Simulation summary

We ran PBE+D3(BJ) on In4Te2SeS (space group Pm) and found that its E_f is -0.4 eV per atom.
When a freestanding sheet of platinum cadmium antimonide PtCdSb3 (space group I4mm, #107) (1-layer) is calculated with PBE (remark: doubtful: it includes the strain energy of another functional's geometry), the E_f is 0.1 eV per atom.
When WMoGeSi3 (space group Cm, #8) is calculated with revTPSS (remark: doubtful: it includes the strain energy of another functional's geometry), the E_f is -0.5 eV per atom.
When the platinum bismuth antimonide Pt4Bi7Sb (space group R3, #146) is calculated with PBE, the E_f is -0.3 eV per atom.
When Mg2Zn3O5 (space group Cm) is calculated with LDA, the E_f is -2.1 eV per atom.
We ran PBEsol on GaAlBi2 intermetallic (space group P3m1, #156) and found that its E_f is 0.1 eV per atom.
When Pb4SnSeTe3S (space group Imm2) is calculated with PET-MAD-S 1.6 (machine-learned potential), the E_f is -0.5 eV per atom.
When dinickel boride (space group I4/mcm, #140) is calculated with PBE, the E_f is -0.3 eV per atom. Experimentally, it has a formation enthalpy of -63.8 kJ/mol (tetragonal, 298 K).
We ran r²SCAN on the scandium aluminum indium nitride Sc6AlIn3N10 (space group Amm2, #38) and found that its E_f is -1.4 eV per atom.
We ran MACE-MPA-0+D3(BJ) (machine-learned potential) on the magnesium cadmium zinc oxide MgCdZnO3 (space group P3m1, #156) and found that its E_f is -1.8 eV per atom.
We ran PBE on ScAuSi (space group P-62m) and found that its E_f is -0.8 eV per atom.
We ran PBEsol on Al2Ti intermetallic (space group Fm-3m, #225) and found that its E_f is 0.3 eV per atom.
We ran PET-OMat-S (machine-learned potential) on a sheet of CuFeCl4 (space group C2/m) (1 layer) (remark: doubtful: it includes the strain energy of another functional's geometry) and found that its E_f is -0.8 eV per atom.
We ran PBEsol on Sc3Ga2AlN6 (space group Cm) and found that its E_f is -1.3 eV per atom.
We ran LDA on a freestanding sheet of indium gallium selenide InGaSe2 (space group P63mc, #186) (1-layer) (remark: doubtful: it includes the strain energy of another functional's geometry) and found that its E_f is -0.5 eV per atom.
We ran PET-MAD-S 1.6 (machine-learned potential) on SnGeSi4 (space group Imm2) and found that its E_f is 0.1 eV per atom.
We ran PET-OMat-S+D3(BJ) (machine-learned potential) on a freestanding sheet of 6H-cadmium diiodide (space group P-3m1, #164) (1-layer) and found that its E_f is -0.8 eV per atom.
When Cs2SnBr3I3 (space group Fmm2, #42) is calculated with PET-OMAD-S (machine-learned potential), the E_f is -1.2 eV per atom.
We ran PBE on Au2SbAsO8 (space group C2, #5) (remark: doubtful) and found that its E_f is -0.7 eV per atom.
When CsPbBr2Cl (space group P4/mmm, #123) is calculated with r2SCAN+D3(BJ) (remark: doubtful: it includes the strain energy of another functional's geometry), the E_f is -1.7 eV per atom.
When tetragonal barium tungsten oxide is calculated with WC (remark: doubtful: it includes the strain energy of another functional's geometry), the E_f is -2.7 eV per atom. In experiments on it, the formation enthalpy is -402 kcal/mol (298 K).
When the scandium gallium aluminum nitride Sc2GaAl3N6 (space group Cm, #8) is calculated with PBEsol, the E_f is -1.3 eV per atom.
When AuCuSn2 intermetallic (space group P-3m1, #164) is calculated with PET-OMat-S (machine-learned potential), the E_f is -0.1 eV per atom.
When Nb2WMoS8 (space group Pmm2) is calculated with r2SCAN+D3(BJ), the E_f is -1.1 eV per atom.
We ran LDA on ScAl3N4 (space group Pm-3m) and found that its E_f is -1.7 eV per atom.
When the rubidium silver hafnium telluride RbAgHfTe3 (space group P21/m, #11) is calculated with PBE (remark: doubtful: it includes the strain energy of another functional's geometry), the E_f is -0.8 eV per atom.
We ran r²SCAN on ilmenite CdSnO3 (space group R-3) and found that its E_f is -1.6 eV per atom.
When antifluorite Mg2Sn (space group Fm-3m) is calculated with LDA (remark: doubtful: it includes the strain energy of another functional's geometry), the E_f is -0.2 eV per atom. Experimentally, it has a formation enthalpy of -76.57 kJ/mol.
We ran PBEsol on the tin silicide Sn3Si5 (space group P-43m, #215) and found that its E_f is 0.1 eV per atom.
We ran PBEsol on the cadmium zinc oxide CdZn3O4 (space group Cm, #8) and found that its E_f is -1.3 eV per atom.
When Ge2Si3 (space group C2/m, #12) is calculated with MACE-MPA-0 (machine-learned potential), the E_f is 0.0 eV per atom.
When ScInGeSiO7 (space group P1, #1) is calculated with revPBE (remark: doubtful: it includes the strain energy of another functional's geometry), the E_f is -2.2 eV per atom.